Calculated properties

At the DFT-PBE level, Cr1 N4 Ta2 W1 in Pm shows a density of states within about 0.4 eV of the Fermi level of 0.404 states/eV per atom, a spin polarisation near the Fermi level of 59.94 % and a largest spin moment on one atom of 1.634 μB.

According to DFT-r2SCAN, P substituting for Se in a sheet of MoSe2 (12.5% P) has a largest spin moment on one atom of 0.232 μB.

At the DFT-PBEsol level, a (11-20)-oriented surface of C3 Nb2 Ta2 in R3m (t_film = 6.2 Å) shows a density of states within about 0.2 eV of the Fermi level of 0.715 states/eV per atom.

According to HSE06@PBE, SiS2 in P42/nmc has a calculated smallest direct gap of 3.005 eV.

According to rev-vdW-DF2, P4 Tl1 Y3 Zn1 in P-43m has a calculated band gap of 0.97 eV.

At the DFT-r2SCAN level, P replacing N (P_N) (next to 1 Cr and 5 Ti) in Cr1 N4 Ti3 in P4/mmm (1-in-16 replacement) shows a density of states within about 0.4 eV of the Fermi level of 0.428 states/eV per atom, a spin polarisation near the Fermi level of 1.90 %, a net spin moment of the cell of 0.509 μB and a largest spin moment on one atom of 2.813 μB.

According to PBE+D3, the (110) surface of β-brass (CuZn) in Pm-3m (10.3 Å film) (remark: doubtful: it includes the strain energy of another functional's geometry) has a surface energy of 1.80 J/m².

According to r²SCAN+D3(BJ), Al2 In1 N3 in Cmc2_1 has a mean electronic relative permittivity of 5.030 and a long-wavelength refractive index (mean over directions) of 2.243.